Hf2AuCuSi4 (space group P-4m2) / PBEsol / electronic DOS in a window of about ±0.2 eV centered on the Fermi energy: 0.386 states/eV per atom